HSE06 run on m-HfO₂, carbon on the oxygen site complexed with magnesium on the hafnium site (C_O–Mg_Hf), charge 0, spin 1, on the O site with 3 Hf at a mean 2.08 Å, about C1 symmetry, nucleus: Hf with 6 O at 2.03 to 2.28 Å and 1 C at 2.47 Å, 2.47 Å from the atom with the most spin (remark: the ground state is unsure) finished: net spin within the atom's Voronoi cell = 0.086 electrons, integrated s spin density inside the atomic PAW sphere = 0.003 electrons, p-orbital spin population in the atom's PAW sphere = 0.005 electrons, integrated d spin density inside the atomic PAW sphere = 0.059 electrons
DD-PBE0 on HSE06 geometries run on AlN, selenium on the nitrogen site (Se_N), charge 0, spin 1/2, about Cs symmetry, nucleus: Al with 4 N at 1.86 to 1.90 Å, 4.96 Å from the atom with the most spin, mean of 2 alike finished: net spin within the atom's Voronoi cell = 0.011 electrons
PBEsol on HSE06 geometries run on alpha-Al₂O₃ (space group R3̄c, rhombohedral), molybdenum interstitial (Moᵢ), charge +1, spin 1/2, about Ci symmetry, nucleus: Al with 6 O at 1.84 to 1.98 Å, 3.69 Å from the atom with the most spin, mean of 2 alike finished: net spin within the atom's Voronoi cell = 0.001 electrons
r2SCAN on HSE06 geometries run on monoclinic ZrO2 (space group P21/c), Cl on O's site next to Mg on Zr's site, charge -2, spin 1/2, on the O site with 3 Zr at a mean 2.09 Å, about C1 symmetry, nucleus: Zr with 6 O at 2.12 to 2.29 Å and 1 Cl at 2.48 Å, with the most spin finished: net spin within the atom's Voronoi cell = 0.323 electrons